DFT-r2SCAN predicts that CaSnSe2 in R-3m has a formation energy of -1.32 eV per atom.
rev-vdW-DF2 gives Al2Fe7 in P-3m1, no. 164 a magnetic moment of 1.66 μB per atom.
SOGGA gives Ta4CuAgAl6 in C2/m a formation energy of -0.18 eV per atom.
PET-OMat-S (machine-learned potential) predicts that Sc3Ti3In2 in Amm2 has a formation energy of -0.16 eV per atom.
r2SCAN+D3(BJ)-ATM+SOC gives Al3ZnTi2 in P63/mmc, no. 194 a volume of 15.3 Å³ per atom.
revTPSS predicts that Hf4AuGa in I422 has a formation energy of -0.38 eV per atom.
DFT-r2SCAN predicts that Ta2VN3 in R32, no. 155 has a calculated band gap of 0.00 eV.
DFT-PBEsol gives HfTi3Mo2Pt2 in I4mm a longitudinal speed of sound in a polycrystal of 4.826 km/s, a transverse speed of sound in a polycrystal of 2.245 km/s and an elastic Debye temperature of 299.5 K.
DFT-PBEsol gives 2H-ScCuO2 in P63/mmc a mean lattice thermal conductivity at 300 K of 16.79 W/(m K), a lattice thermal conductivity across the c axis at 300 K of 14.80 W/(m K), a lattice thermal conductivity along the c axis at 300 K of 20.75 W/(m K) and a mean lattice thermal conductivity at 300 K with a single isotope of each element of 17.06 W/(m K).
evGW@r2SCAN predicts that AlGaMgSeSTe2 in P1, no. 1 (+1% equibiaxial strain in (010)) has a calculated smallest direct gap of 3.566 eV.
v2-sregTM gives SnSiO4 in Cmmm, no. 65 ([001] axis strained uniaxially by +2%) a calculated band gap of 2.48 eV.
PET-OMat-S (machine-learned potential) gives Mn3Pd2 in P4/mmm (remark: not the ground state; without LO-TO splitting) a highest zone-center phonon of 231 cm⁻¹.